r2SCAN-D4//ωB97X-D3(BJ) predicts that the gas-phase dissociative ionization e⁻ + SnOBr → SnO⁺ + Br + 2 e⁻ (remark: not checked against measurements) has a thermochemical onset at 0 K of 11.19 eV.
B2GP-PLYP-D3(BJ)//ωB97X-D3(BJ) gives the gas-phase dissociative ionization e⁻ + Ta(vinyl)F4 → TaF4 + C2H3⁺ + 2 e⁻ (remark: not checked against measurements) a thermochemical onset at 0 K of 12.05 eV.
PBE0-D3(BJ)//ωB97X-D3(BJ) predicts that the gas-phase ion-pair formation e⁻ + Nb(NMe2)2 → Nb(NMe2)⁺ + NMe2⁻ + e⁻ (remark: not checked against measurements) has a thermochemical onset at 0 K of 9.10 eV.
B2GP-PLYP-D3(BJ)//ωB97X-D3(BJ) predicts that dissociative electron attachment to gas-phase AlBrI yielding I⁻ and AlBr (remark: not checked against measurements) has a thermochemical onset at 0 K of -1.27 eV.
r2SCAN-D4//ωB97X-D3(BJ) gives the gas-phase electron-impact dissociative ionization Si(O)HBr + e⁻ → Br⁺ + Si(O)H + 2e⁻ (remark: not checked against measurements) a thermochemical onset at 0 K of 15.54 eV.
CCSD(T)//ωB97X-D3(BJ) gives gas-phase PtO⁺ production via e⁻ + PtO(OH) → PtO⁺ + OH + 2e⁻ (remark: not checked against measurements; some of this molecule's thresholds have a large triples correction; spin-contaminated) a thermochemical onset at 0 K of 13.40 eV.
CCSD(T)//ωB97X-D3(BJ) predicts that dissociative electron attachment to gas-phase LaCl$_2$(NCO) yielding Cl⁻ and LaCl(NCO) (remark: not checked against measurements) has a thermochemical onset at 0 K of 1.77 eV.
r2SCAN-D4//ωB97X-D3(BJ) gives the Cl-loss channel forming TiHCl$_2$⁻ in DEA to gaseous TiHCl$_3$ (remark: not checked against measurements) a thermochemical onset at 0 K of 2.76 eV.
r2SCAN-D4//ωB97X-D3(BJ) gives the gas-phase dissociative ionization e⁻ + MoClBr → MoBr + Cl⁺ + 2 e⁻ (remark: not checked against measurements) a thermochemical onset at 0 K of 16.97 eV.
PBE0-D3(BJ)//ωB97X-D3(BJ) predicts that the gas-phase dissociative electron attachment e⁻ + AsH(NHMe)2 → As(NHMe)2⁻ + H (remark: not checked against measurements) has a thermochemical onset at 0 K of 2.10 eV.
CCSD(T)//ωB97X-D3(BJ) predicts that gas-phase dissociative attachment (e + Ti(NH$_2$)$_2$ → NH$_2$⁻ + Ti(NH$_2$)) (remark: not checked against measurements) has a thermochemical onset at 0 K of 3.48 eV.
B2GP-PLYP-D3(BJ)//ωB97X-D3(BJ) predicts that the gas-phase dissociative electron attachment e⁻ + FeO(OH)2 → FeO(OH) + OH⁻ (remark: not checked against measurements; the double hybrid and the other functionals disagree; spin-contaminated; a ground state's spin is unsure) has a thermochemical onset at 0 K of 0.15 eV.
B2GP-PLYP-D3(BJ)//ωB97X-D3(BJ) gives the OH⁻ + Au DEA channel of gaseous Au(OH) (remark: not checked against measurements) a thermochemical onset at 0 K of 0.57 eV.
ωB97M-V//ωB97X-D3(BJ) gives gas-phase GeO⁺ production via e⁻ + GeO(OH) → GeO⁺ + OH + 2e⁻ (remark: not checked against measurements) a thermochemical onset at 0 K of 12.31 eV.
PBE0-D3(BJ)//ωB97X-D3(BJ) gives the gas-phase dissociative ionization e⁻ + CoH(CO)3 → Co(CO)3 + H⁺ + 2 e⁻ (remark: not checked against measurements; the double hybrid and the other functionals disagree) a thermochemical onset at 0 K of 15.79 eV.
ωB97M-V//ωB97X-D3(BJ) gives the gas-phase electron-impact dissociative ionization CF$_3$Cl + e⁻ → Cl⁺ + CF$_3$ + 2e⁻ a thermochemical onset at 0 K of 16.76 eV.